{"formula": "zirconium titanium nitride (Zr3Ti2N5)", "sg": "I4/mmm", "case": "(1 1 0) face, 8.9 Å slab", "xc": "PET-OMat-S (machine-learned potential)", "surface energy γ [J/m^2]": 1.1}